Computed values

r²SCAN+rVV10 predicts that the band of the skeletal bend at CH bonded to two C and O (mixed with the rock of CH3 bonded to C; skeletal bend at Hf bonded to two Cl and three O; 2 modes per cell) at the reacting site after the step O-HfCl3* + iPrOH → O-HfCl2(OiPr)* + HCl (earlier: HfCl4 binds at O-H and loses Cl as HCl) on hydroxylated (101) face of α-cristobalite SiO2 with 4.9 OH nm⁻² present as single silanols (1.6 nm² supercell) (remark: the product may have lower forms) has a weight of the assigned motion in the band of 30 %.